First-principles data

crystal	space group	system	measured	theory	remark	surface energy [J m-2]
orthorhombic Ag₂O₃ (silver sesquioxide)	Fdd2	(010) surface, film thickness 12.9 Å	-	PBE+D4	doubtful: it includes the strain energy of another functional's geometry	1.28
(010)-oriented monoclinic Sb₄SeTe₅ surface	C2/m	film thickness 4.2 Å	-	GGA-PBEsol	-	0.27
NbW2Mo2	Fmmm	(010) surface, 9.0 Å film	-	MACE-MPA-0 (machine-learned potential)	-	2.85
(100)-oriented tetragonal LaPd₂Sb₂ surface	P4/nmm	film thickness 9.3 Å	-	PET-OMAD-S (machine-learned potential)	-	0.73
GeSiO4	Pmn21	(100) surface, 8.3 Å film	-	r²SCAN	doubtful: it includes the strain energy of another functional's geometry	2.32
GaP (gallium monophosphide)	-	(110) surface, film thickness 7.8 Å	surface energy = 1.9 J/m² (zinc-blende, (110) face)	PET-OMAD-S+D3(BJ) (machine-learned potential)	-	1.18
(112̄0)-oriented hexagonal CoCu surface	P6̄m2	film thickness 6.1 Å	-	LDA	-	2.91
(112̄0)-oriented trigonal Bi₃Se₂S surface	P3̄m1	film thickness 6.8 Å	-	GGA-PBEsol	-	0.39